formula & space group & system & measured & theory & result \\
\hline
ScPt$_{5}$Ge & P4/mmm, no. 123 & - & - & LDA & B$_{0}$ 232 GPa \\
TlGa$_{3}$As$_{4}$ & I-42m, no. 121 & - & - & HSE06 & computed electronic band gap 0.51 eV \\
Al$_{2}$Te$_{3}$ & Cmc2$_{1}$, no. 36 & - & Al2Te3 (disordered-vacancy wurtzite type, P63mc): density = 4.54 g/cm³; Al2Te3 (wurtzite, P63mc): optical gap = 2.2 eV (300 K) & HSE06 & computed smallest direct gap 2.60 eV; density 4.42 g/cm3 \\
Ga$_{2}$S$_{3}$ & I4$_{1}$/amd, no. 141 & - & - & r2SCAN & donor level depth E$_{C}$ − E$_{D}$ (hydrogenic model) 33.6 meV; donor Bohr radius 13.5 Å; static dielectric constant for point-charge screening 15.7 \\
Ac4Be3O9 & R32 & - & - & r2SCAN & B$_{0}$ 129 GPa \\
Ti3Pt2Au2C2 & R-3m & (0001) surface & - & r2SCAN & E$_{surf}$ 0.85 J/m2 \\
Ga$_{2}$Al$_{7}$ & R-3m, no. 166 & - & - & r2SCAN & volume 16.3 Å³ per atom \\
CsAlSe$_{2}$ & C2/c, no. 15 & - & - & HSE06 & computed electronic band gap 3.50 eV \\
KTiIO$_{6}$ & P312, no. 149 & - & - & r2SCAN+rVV10 & ΔH$_{f}$ -1.70 eV/atom \\
Cs$_{4}$ZnSe$_{3}$ & P2$_{1}$/m, no. 11 & - & - & G0W0 with spin-orbit coupling & computed electronic band gap 3.69 eV \\
TlBa$_{6}$In$_{2}$Ta$_{3}$O$_{18}$ & I4/m, no. 87 & - & - & r2SCAN & volume 14.5 Å³ per atom \\
AgBiF4 & P4/mmm & (101) surface & - & r2SCAN & ionization potential 6.35 eV \\